First-principles data

ordered Mg₀.₅Cd₀.₁₂₅Zn₀.₃₇₅O in P3m1, no. 156, neutral O vacancy (site 2 of 8), 48-atom supercell, referenced to the pure elements / SevenNet-l3i5 (machine-learned potential) / energy of formation: 5.1 eV
Mo₃Se₄Te₄Ti in P3m1, no. 156, neutral Mo vacancy (site 2 of 3), 36-atom supercell, referenced to the pure elements / PET-OMat-S (machine-learned potential) (remark: doubtful: it includes the strain energy of another functional's geometry) / energy of formation: 3.5 eV
Ir₇Zn in Fm3̄m, no. 225, neutral interstitial C, Ir-rich case, periodic cell with 32 atoms / r2SCAN+SOC (remark: doubtful) / energy of formation: 1.6 eV
LaNa₂Se₄Y in P2/m, no. 10, neutral La self-interstitial, 32-atom supercell, referenced to the pure elements / MACE-MPA-0 (machine-learned potential) / energy of formation: -0.1 eV
CsTe2O6 in Fd-3m, neutral H interstitial, 36-atom cell, from the pure elements / PET-OMAD-S (machine-learned potential) / energy of formation: -0.5 eV
Ca2Pt4GaSi3 in P-4m2, neutral Pt-on-Si antisite (5-fold site), 40-atom cell, from the pure elements / r²SCAN / energy of formation: 1.2 eV
ordered Mg₀.₂Cd₀.₂Zn₀.₆O in Cm, no. 8, neutral O vacancy (site 4 of 5), 30-atom supercell, referenced to the pure elements / optB88-vdW (remark: doubtful: it includes the strain energy of another functional's geometry) / energy of formation: 3.9 eV
ZrPd2Si2 in Cmc21, neutral Pd-on-Si antisite (5-fold site), 30-atom cell, from the pure elements / r²SCAN / energy of formation: 1.6 eV
ordered In₀.₇₅Ga₀.₂₅Se in P1, no. 1, neutral Se vacancy (site 2 of 8), 32-atom supercell, referenced to the pure elements / r2SCAN+D4 (remark: doubtful: it includes the strain energy of another functional's geometry) / energy of formation: 2.5 eV
VRh6Al in P4/mmm, neutral H interstitial, 32-atom cell, from the pure elements / PET-MAD-S 1.6 (machine-learned potential) / energy of formation: 0.1 eV
ordered In₀.₅Ga₀.₅As₀.₅Sb₀.₅ in Pmm2, no. 25, neutral antisite As on the Ga sublattice (site 1 of 3), 24-atom supercell, referenced to the pure elements / PET-OMAD-S (machine-learned potential) / energy of formation: 1.4 eV
CaINSr in P6₃mc, no. 186, neutral Ca vacancy, 32-atom supercell, referenced to the pure elements / GGA-PBEsol / energy of formation: 5.0 eV
Cd6SSe3Te2 in Pm, neutral Se-on-Te antisite (site 1 of 2), 24-atom cell, from the pure elements / HSE06 (remark: doubtful: it includes the strain energy of another functional's geometry) / energy of formation: -0.4 eV
Cd₂MgSe₅Sn₂ in Cm, no. 8, neutral Sn vacancy (site 2 of 2), 30-atom supercell, referenced to the pure elements / vdW-DF (remark: doubtful: it includes the strain energy of another functional's geometry) / energy of formation: 0.6 eV
Cd3Zn3S4Te2 in Cm, neutral Zn vacancy (site 1 of 3), 36-atom cell, from the pure elements / LDA (remark: doubtful: it includes the strain energy of another functional's geometry) / energy of formation: 2.1 eV
CsLiCdO2 in C2/m, neutral H interstitial, 30-atom cell, from the pure elements / vdW-DF-cx (remark: doubtful: it includes the strain energy of another functional's geometry) / energy of formation: 0.9 eV
As₅Ga₆InP₂ in Cm, no. 8, neutral antisite Ga on the P sublattice (next to 2 Ga and 2 In), 28-atom supercell, referenced to the pure elements / PBEsol+D3(BJ) (remark: doubtful: it includes the strain energy of another functional's geometry) / energy of formation: 2.0 eV
Au₄CuPd₃ in C2/m, no. 12, neutral Cu vacancy, 32-atom supercell, referenced to the pure elements / MACE-MPA-0 (machine-learned potential) / energy of formation: 1.0 eV
AcCuTeO6 in P312, neutral O vacancy, 27-atom cell, from the pure elements / GGA-PBEsol (remark: doubtful: two programs disagree under PBEsol) / energy of formation: 2.0 eV
IrPTe in P213, neutral Ir vacancy, 24-atom cell, from the pure elements / GGA-PBEsol / energy of formation: 4.1 eV
Ca2MnSnSe4 in P2/m, neutral Se vacancy (next to 3 Ca, 1 Mn and 2 Sn), 32-atom cell, from the pure elements / MACE-MPA-0 (machine-learned potential) / energy of formation: 2.6 eV
ordered Mg₀.₇₅Zn₀.₂₅La in P4/mmm, no. 123, neutral Zn vacancy, 32-atom supercell, referenced to the pure elements / LDA (remark: doubtful: it includes the strain energy of another functional's geometry) / energy of formation: 1.4 eV
As₂Ga₄In₃P₅ in Cm, no. 8, neutral antisite Ga on the P sublattice (site 2 of 5), 42-atom supercell, referenced to the pure elements / r2SCAN+D3(BJ)-ATM (remark: doubtful) / energy of formation: 2.4 eV
TiCo4Cu in F-43m, neutral Co-on-Ti antisite, 24-atom cell, from the pure elements / r²SCAN (remark: doubtful) / energy of formation: 1.8 eV